Compound & Space group & System & Functional & Remark & Result \\
\hline
SrMgCu2Si2 & P-3m1 & Sn substituting for Mg, 1 in 4 & TM & - & density of states within about 0.4 eV of the Fermi level 0.418 states/eV per atom \\
Hf$_{5}$S$_{3}$Se$_{5}$Te$_{2}$ & P3m1, No. 156 & neutral sulfur-on-selenium antisite (site 5 of 5), 45-atom cell & HSE06+D3(BJ) & - & density of states within about 0.4 eV of the Fermi level 0.149 states/eV per atom \\
Ba$_{4}$AgZn & P4/mmm, No. 123 & - & HISS & - & density of states within about 0.4 eV of the Fermi level 0.924 states/eV per atom; shear modulus (Hill average) 9.31 GPa; Young's modulus (Hill average) 22.95 GPa; elastic constant C11 31.42 GPa; elastic constant C12 6.63 GPa; elastic constant C13 6.51 GPa \\
YFe$_{4}$Si$_{2}$ & P4$_{2}$/mnm, No. 136 & - & r2SCAN & doubtful: it relaxed to a cell whose proportions differ from the given one's by over 8% & density of states within about 0.4 eV of the Fermi level 0.562 states/eV per atom; spin polarisation near the Fermi level -28.91 %; largest spin moment on one atom 2.607 μB \\
Y$_{3}$Zr$_{3}$TaN$_{8}$ & R$\bar{3}$m, No. 166 & - & PBEsol & - & density of states within about 0.4 eV of the Fermi level 0.178 states/eV per atom \\
Mg$_{14}$ZnSi & P$\bar{6}$m2, No. 187 & neutral vacant magnesium site (next to 10 Mg, 1 Si and 1 Zn), 32-atom cell & r2SCAN+rVV10 & - & density of states within about 0.4 eV of the Fermi level 0.374 states/eV per atom \\
Sc$_{5}$Rh$_{2}$Au & Fmmm, No. 69 & - & HSE06 & - & density of states within about 0.4 eV of the Fermi level 0.625 states/eV per atom \\
Pt$_{2}$CuAl$_{3}$ & P$\bar{4}$m2, No. 115 & germanium-on-aluminum substitution (next to 4 Pt), 1 in 12 & optPBE-vdW & - & density of states within about 0.4 eV of the Fermi level 0.388 states/eV per atom \\
Pt10CdSbSi2 & I4/mmm & - & rMS-RPBEl & - & density of states within about 0.4 eV of the Fermi level 0.316 states/eV per atom; energy of mixing from Pt5CdSi and Pt5SbSi in the P4/mmm structure -44.75 meV/atom \\
La$_{8}$As$_{4}$PSe$_{3}$ & R$\bar{3}$m, No. 166 & potassium-on-lanthanum substitution (next to 3 As and 3 Se), 1 in 16 & r2SCAN & - & density of states within about 0.4 eV of the Fermi level 0.282 states/eV per atom \\
HfTa2N & P4/nmm & - & HISS & - & density of states within about 0.4 eV of the Fermi level 0.420 states/eV per atom \\
Zr2VAl3 & R-3m & neutral Zr vacancy, 24-atom cell & HSE06 & - & density of states within about 0.4 eV of the Fermi level 0.436 states/eV per atom; spin polarisation near the Fermi level 4.74 %; net spin moment of the cell 6.02 μB; largest spin moment on one atom 1.907 μB \\